At the r²SCAN+rVV10 level, tBuNH2 adsorbed on fluorinated monoclinic HfO2(-111), with 18.3 F per nm² (coverage 0.76 per nm², intact) (remark: the surface is metastable, as it has a lower form; a bond of the surface opens) shows a min. d(N–Hf), adsorbate N to surface Hf of 2.34 Å, a N-H(ads)···F hydrogen bond length (shortest, H···F) of 1.97 Å, a maximum change in C–N bond length upon adsorption of 0.046 Å, a maximum adsorption-induced C–C bond length change of -0.010 Å and a maximum change in N–H bond length upon adsorption of 0.010 Å.